Calculated properties

Formula, Symmetry, Case, Functional, Remark, Bulk modulus [GPa]
hexagonal NbMnIn intermetallic, P63/mmc, -, MACE-MPA-0 (machine-learned potential), -, 117
orthorhombic YPdMn intermetallic, Pmma, -, PET-OMat-S (machine-learned potential), not the ground state; doubtful: it relaxed to a cell whose proportions differ from the given one's by over 8%, 72
tetragonal V2PdAu intermetallic, P4/mmm, in the V2PdCu lattice, r²SCAN, -, 327
Nb5W2, R-3m, on the lattice of V5W2, r²SCAN, -, 443